## pristine (101) facet of anatase TiO2, C atom (in C2H6N; bonded to 3 H and N; one of 2 alike) of the adsorbed product of the step Hf(NMe2)4 → Hf(NMe2)3* + NMe2*, surface concentration Γ = 0.86 nm⁻²
HSE06 ΔSCF on r²SCAN+rVV10 geometries results
remark: not checked against measurements; the product may have lower forms
core-level shift of C 1s, referenced to C bonded to 3 H and N in isolated Hf(NMe2)4, mean of 8 such atoms: -0.42 eV

## amorphous Al2O3 with 7.2 OH groups/nm², C atom (bonded to 3 H and C; one of 6 alike) of intact adsorbed Mo(NtBu)2(NMe2)2, surface concentration Γ = 0.45 nm⁻²
HSE06 ΔSCF on r²SCAN+rVV10 geometries results
remark: not checked against measurements; one small patch, and a learned potential made the glass; the surface is metastable, as it has a lower form; at best metastable, as a reacted form is lower; a bond of the surface opens
core-level C 1s binding-energy shift (relative to C bonded to 3 H and C in gaseous Mo(NtBu)2(NMe2)2): 0.34 eV

## hydroxyl-covered hexagonal La2O3(0001) bearing 10.0 OH groups per square nanometer, C atom (in CHO2; bonded to H and 2 O) of reacted HCOOH (split into CHO2 (on La) and H (on O)), surface concentration Γ = 0.83 nm⁻²
r²SCAN ΔSCF on r²SCAN+rVV10 geometries results
remark: not checked against measurements; one of several forms of this termination; the surface is metastable, as it has a lower form; other products may be lower; a little less sure, as it converged slowly
C 1s binding energy shift vs. gaseous HCOOH (reference C bonded to H and 2 O): -3.75 eV
screening-induced part of the C 1s core-level shift relative to the C bonded to H and 2 O in free HCOOH molecules: -1.75 eV

## α-cristobalite SiO2(101) with 4.9 single silanols per nm², C atom (in C9H17HfN2O3; bonded to H and 2 C; C-C 1.34 to 1.48 Å) of the adsorbed product of the step O-Hf(C5H5)(NMe2)2* + O3 → O-Hf(NMe2)2(C5H5O3)* (earlier: HfCp(NMe2)3 binds at O-H and loses NMe2 as HNMe2), coverage 0.61 per nm²
r²SCAN ΔSCF on r²SCAN+rVV10 geometries results
remark: not checked against measurements; the product may have lower forms
C 1s binding energy shift relative to C bonded to H, 2 C and Hf in gas-phase HfCp(NMe2)3: 0.10 eV

## fluorinated (-111) surface of monoclinic HfO2 with 18.3 F atoms per nm², C atom (bonded to 3 H and C; one of 4 alike) of intact adsorbed SiH3(NiPr2), surface concentration Γ = 0.76 nm⁻²
r²SCAN ΔSCF on r²SCAN+rVV10 geometries results
remark: not checked against measurements; the surface is metastable, as it has a lower form; a bond of the surface opens
chemical shift ΔEb of the carbon 1s binding energy relative to carbon bonded to 3 hydrogen atoms and to carbon in SiH3(NiPr2) vapour: -0.23 eV
initial-state C 1s CLS vs. C with 3 H and one C as nearest neighbors in SiH3(NiPr2) vapor: 0.69 eV
C 1s final-state shift vs. C with 3 H and one C as nearest neighbors in SiH3(NiPr2) vapor: -0.92 eV

## Si0.5Ge0.5(100)(2×1) surface with one chlorine atom bonded to each end of every dimer, C atom (in C5H5Mg; bonded to H, 2 C and Mg; one of 5 alike) of reacted MgCp2 (turned into C10H10ClMg (with Cl from the slab, on Cl and Si)), surface concentration Γ = 0.82 nm⁻²
r²SCAN ΔSCF on r²SCAN+rVV10 geometries results
remark: not checked against measurements; one random arrangement of the alloy; other products may be lower
C 1s binding energy shift relative to C bonded to H, 2 C and Mg in gas-phase MgCp2: -0.62 eV
initial-state part of the C 1s binding-energy shift relative to C bonded to H, 2 C and Mg in gas-phase MgCp2: 0.46 eV
carbon 1s shift, final-state (screening) part, relative to C bonded to H, 2 C and Mg in gaseous magnesocene: -1.08 eV

## bare Mo(110), C atom (bonded to 3 H and C) of intact adsorbed Si(nPr)(OMe)3, coverage 0.65 per nm²
PBEsol ΔSCF on r²SCAN+rVV10 geometries results
remark: not checked against measurements; at best metastable, as a reacted form is lower; a charge-transfer final state, so the main line may lie higher
core-level C 1s binding-energy shift (relative to C bonded to 3 H and C in gaseous Si(nPr)(OMe)3, after adding the adsorbate-free surface's work function): 0.72 eV

## bare (10-10) face of beta-Si3N4, C atom (bonded to 3 H and C) of intact adsorbed acetic acid, surface concentration Γ = 0.76 nm⁻²
HSE06 ΔSCF on r²SCAN+rVV10 geometries results
remark: not checked against measurements; at best metastable, as a reacted form is lower; a bond of the surface opens
chemical shift ΔEb of the carbon 1s binding energy relative to carbon bonded to 3 hydrogen atoms and to carbon in AcOH vapour: -1.66 eV

## bare (100)-oriented germanium surface with asymmetric dimers in a primitive (2×2) pattern, C atom (bonded to H, 2 C and Co; one of 5 alike) of intact adsorbed CoCp(CO)2, surface concentration Γ = 0.78 nm⁻²
PBEsol ΔSCF on r²SCAN+rVV10 geometries results
remark: not checked against measurements; less sure, as electrons probably drifted into a level that the hole pulls down
core-level C 1s binding-energy shift (relative to C bonded to H, 2 C and Co in gaseous CoCp(CO)2): -0.59 eV

## bare GaAs(110), C atom (in C2H5; bonded to 2 H and C, and to Ga of the surface) of reacted GaEt3 (split into C4H10Ga (on As) and C2H5 (on Ga)), coverage 0.74 per nm²
HSE06 ΔSCF on r²SCAN+rVV10 geometries results
remark: not checked against measurements; other products may be lower
core-level C 1s binding-energy shift relative to C bonded to 2 H, C and Ga in gaseous GaEt3: -1.43 eV

## bare Ru(0001), C atom (bonded to 2 H, O and C; one of 4 alike) of intact adsorbed Hf(OEt)4, coverage 0.63 per nm²
RPBE ΔSCF on r²SCAN+rVV10 geometries results
remark: not checked against measurements
core-level C 1s binding-energy shift (relative to C bonded to 2 H, O and C in gaseous Hf(OEt)4, after adding the adsorbate-free surface's work function): -1.08 eV

## clean AlN(10-10) slab, C atom (bonded to H and 2 C; one of 5 alike) of intact adsorbed aniline, surface concentration Γ = 1.08 nm⁻²
HSE06 ΔSCF on r²SCAN+rVV10 geometries results
remark: not checked against measurements
ΔEB C 1s vs. gas-phase aniline C bonded to H and 2 C, mean over 5 such atoms: 0.44 eV